Calculated properties

We ran PBE+D3(BJ) on Hf2ZrSSe5 in P3m1 and found that its cell length a is 3.709 Å, its c lattice constant is 18.05 Å, its calculated density is 6.758 g/cm³, its mean nearest-neighbour distance is 2.646 Å, its smallest first-neighbour distance of sulfur is 2.556 Å and its maximum distance from S to its first-shell neighbors is 2.556 Å.

We ran DFT-PBE on monoclinic GaAuS3 in C2/c, no. 15 and found that its enthalpy of formation is -0.2 eV per atom.

We ran DFT-r2SCAN on monoclinic Pb2SiC in Cm, no. 8 and found that its atomic volume is 24 Å³/atom.

We ran DFT-PBE on LaPd2 in P6/mmm (+2% biaxial strain in the (0001) plane, other dimensions held) and found that its electronic DOS in a window of about ±0.2 eV centered on the Fermi energy is 0.569 states/eV per atom, its ⟨vF⟩ is 4.489 10⁵ m/s, its strain energy per atom is 14.13 meV per atom and its mean biaxial stress (tension positive) is 4.701 GPa.

When rhombohedral NaScSTe in R3m, no. 160 (R3m-type order, 50% pairs of dissimilar atoms) is calculated with PET-OMAD-S (machine-learned potential), the energy relative to the R3m ordering with 33% unlike pairs is 12.88 meV per atom.

We ran DFT-r2SCAN on cubic TiTaFe2 in Fm-3m, no. 225 (remark: doubtful) and found that its calculated bandgap is 0.0 eV.

We ran MACE-MPA-0 (machine-learned potential) on tetragonal TiPtSiP in P4/nmm, no. 129 and found that its atomic volume is 15 Å³/atom.

We ran DFT-PBEsol on orthorhombic ordered Ge0.5Si0.5O2 in C222_1, no. 20 (-0.5% isotropic strain within the (010) plane) and found that its strain energy per atom is 0.102 meV per atom and its mean biaxial stress (tension positive) is -0.221 GPa.

When Mn2Cu3 in C2/m is calculated with PW91, the total magnetic moment per atom is 1.3 μB per atom.

We ran DFT (LDA) on orthorhombic CaFe2OS2 in Pmmn, no. 59 and found that its total magnetic moment per atom is 1.0 μB per atom.

We ran optB88-vdW on WC-type NbN (+3% isotropic strain within the (0001) plane) and found that its electronic DOS in a window of about ±0.2 eV centered on the Fermi energy is 0.138 states/eV per atom.

We ran r2SCAN+rVV10 on orthorhombic B2NP in Amm2, no. 38 and found that its enthalpy of formation is -0.3 eV per atom.